Computed values

r2SCAN meta-GGA run on ordered Ta0.75Nb0.25C (Fmm2, No. 42), at the lattice parameters of NbW3C4 finished: density of electronic states g(E) within roughly 0.2 eV on either side of the Fermi level = 0.705 states/eV per atom
DFT-LDA run on SrInAs (P-6m2, No. 187) finished: density of electronic states g(E) within roughly 0.2 eV on either side of the Fermi level = 0.398 states/eV per atom, Fermi-surface average of v_F = 5.810 10⁵ m/s
DFT-LDA run on Pd6CuAu (P2/m, No. 10) finished: density of electronic states g(E) within roughly 0.2 eV on either side of the Fermi level = 1.524 states/eV per atom
GAM run on Pb2Hg3S2Te3 (Imm2, No. 44), under 6 GPa pressure finished: density of electronic states g(E) within roughly 0.2 eV on either side of the Fermi level = 0.279 states/eV per atom
SCAN run on MnScSb2 (P-3m1, No. 164) finished: density of electronic states g(E) within roughly 0.2 eV on either side of the Fermi level = 0.443 states/eV per atom, Fermi-surface average of v_F = 5.167 10⁵ m/s, spin polarization P close to the Fermi level = 66.95 %, maximum atom-resolved spin moment = 3.956 μ_B
r2SCAN meta-GGA run on SiMnSe4 (C2/m, No. 12), at the lattice parameters of TiMnSe4 finished: density of electronic states g(E) within roughly 0.2 eV on either side of the Fermi level = 0.114 states/eV per atom, spin polarization P close to the Fermi level = 25.51 %, maximum atom-resolved spin moment = 3.283 μ_B
DFT (PBEsol) run on Zn4CdS4Te (I4/m, No. 87) finished: density of electronic states g(E) within roughly 0.2 eV on either side of the Fermi level = 0.198 states/eV per atom
MS1 run on TiSe (P-6m2, No. 187), at the lattice parameters of ZrSe finished: density of electronic states g(E) within roughly 0.2 eV on either side of the Fermi level = 0.230 states/eV per atom, Fermi-surface average of v_F = 2.034 10⁵ m/s
r2SCAN+SOC run on TaMo3 (Immm) finished: density of electronic states g(E) within roughly 0.2 eV on either side of the Fermi level = 0.425 states/eV per atom
mTASK run on Co4Ru5 (I4/mmm, No. 139), uniaxial strain ∥ [110]: +2% finished: density of electronic states g(E) within roughly 0.2 eV on either side of the Fermi level = 1.157 states/eV per atom
HSE12s run on RuPt4NiSi4 (Amm2, No. 38) (remark: doubtful) finished: density of electronic states g(E) within roughly 0.2 eV on either side of the Fermi level = 0.259 states/eV per atom
N12 run on PbHg4S5 (I4/mmm), on the lattice of PbCd4S5 finished: density of electronic states g(E) within roughly 0.2 eV on either side of the Fermi level = 0.257 states/eV per atom